Computed values

monoclinic K2MnF5·H2O (P21/m) was studied in r2SCAN+U (remark: without LO-TO splitting), where its top optical phonon equals 3598 cm-1.
Within DFT (r2SCAN), orthorhombic Mg2HgS3 (Fdd2) (remark: without LO-TO splitting) is found to have a top optical phonon of 379 cm-1.
Within DFT (r2SCAN), tetragonal SrCuSF (P4/nmm) (remark: without LO-TO splitting) is found to have a top optical phonon of 328 cm-1.
Within r2SCAN+rVV10, monoclinic AlSnBrCl4 (C2/m) (remark: has imaginary modes; without LO-TO splitting) is found to have a top optical phonon of 507 cm-1.
Within DFT (r2SCAN), monoclinic Na2Sn(C2O4)2 (C2/c) (remark: without LO-TO splitting) is found to have a top optical phonon of 1677 cm-1.
orthorhombic CuMgRhO4 (Imma) was studied in DFT (r2SCAN) (remark: without LO-TO splitting), where its top optical phonon equals 643 cm-1.
Within r2SCAN+U, CrTiF6 (P-1) (remark: without LO-TO splitting) is found to have a top optical phonon of 606 cm-1.
Within DFT (r2SCAN), tetragonal Pb6(BAs4O16)(AsO4) (P-4) (remark: without LO-TO splitting) is found to have a top optical phonon of 988 cm-1.
rhombohedral Ba3Sc4O9 (R-3m) was studied in DFT (r2SCAN) (remark: has imaginary modes; without LO-TO splitting), where its top optical phonon equals 728 cm-1.
TeO2F2 (P4/mmm) was studied in r2SCAN+rVV10 (remark: has imaginary modes; without LO-TO splitting), where its top optical phonon equals 880 cm-1.
Within r2SCAN+U, TaVO4 (C2/m) (remark: without LO-TO splitting) is found to have a top optical phonon of 875 cm-1.
kurgantaite SrCaB5O9Cl·H2O was studied in DFT (r2SCAN) (remark: without LO-TO splitting), where its top optical phonon equals 3490 cm-1.
BaN (C2/m) was studied in r2SCAN+rVV10 (remark: without LO-TO splitting), where its top optical phonon equals 1493 cm-1.
Within DFT (r2SCAN), orthorhombic Na2LiAlP2 (Cmce) (remark: without LO-TO splitting) is found to have a top optical phonon of 462 cm-1.
Ba5Ta2O9(O2) (C2/c) was studied in DFT (r2SCAN) (remark: has imaginary modes; without LO-TO splitting), where its top optical phonon equals 856 cm-1.
Within r2SCAN+rVV10, monoclinic MgHgSe2 (P21/m) (remark: without LO-TO splitting) is found to have a top optical phonon of 323 cm-1.
cubic Zr3Zn3C (Fd-3m) was studied in DFT (r2SCAN) (remark: without LO-TO splitting), where its top optical phonon equals 563 cm-1.
Within DFT (r2SCAN), orthorhombic BaZnOSe (Cmcm) (remark: without LO-TO splitting) is found to have a top optical phonon of 596 cm-1.
orthorhombic BiPS4 (Ibca) was studied in r2SCAN+rVV10 (remark: has imaginary modes; without LO-TO splitting), where its top optical phonon equals 576 cm-1.
Within DFT (r2SCAN), tetragonal AgCuSO4 (I-4) (remark: has imaginary modes; without LO-TO splitting) is found to have a top optical phonon of 1049 cm-1.
Within DFT (r2SCAN), rhombohedral LuAlO3 (R-3c) (remark: has imaginary modes; without LO-TO splitting) is found to have a top optical phonon of 781 cm-1.
monoclinic Ca2Ag3RuO6 (C2/m) was studied in DFT (r2SCAN) (remark: without LO-TO splitting), where its top optical phonon equals 655 cm-1.
Within r2SCAN+rVV10, AuPS4 (P-1) (remark: without LO-TO splitting) is found to have a top optical phonon of 600 cm-1.
monoclinic NiFeSe4 (P21/c) was studied in DFT (r2SCAN) (remark: without LO-TO splitting), where its top optical phonon equals 283 cm-1.
Within DFT (r2SCAN), orthorhombic Ba2ZrO4 (Pbam) (remark: has imaginary modes; without LO-TO splitting) is found to have a top optical phonon of 612 cm-1.
Within r2SCAN+rVV10, tetragonal BiGe5Te4 (I4/mmm) (remark: has imaginary modes; without LO-TO splitting) is found to have a top optical phonon of 131 cm-1.
K3SiF7 (P4/mbm) was studied in DFT (r2SCAN) (remark: without LO-TO splitting), where its top optical phonon equals 779 cm-1.
Within r2SCAN+rVV10, monoclinic Cs2Rb3KI6 (C2/m) (remark: without LO-TO splitting) is found to have a top optical phonon of 98 cm-1.
cubic GeV4Se4S4 (F-43m) was studied in DFT (r2SCAN) (remark: without LO-TO splitting), where its top optical phonon equals 425 cm-1.
Within DFT (r2SCAN), pyrochlore In2Ir2O7 (remark: without LO-TO splitting) is found to have a top optical phonon of 737 cm-1.
Within r2SCAN+rVV10, orthorhombic Ba3BiO3Cl3 (Pnma) (remark: without LO-TO splitting) is found to have a top optical phonon of 616 cm-1.
Within DFT (r2SCAN), Ba2RuOF6 (Cc) (remark: without LO-TO splitting) is found to have a top optical phonon of 809 cm-1.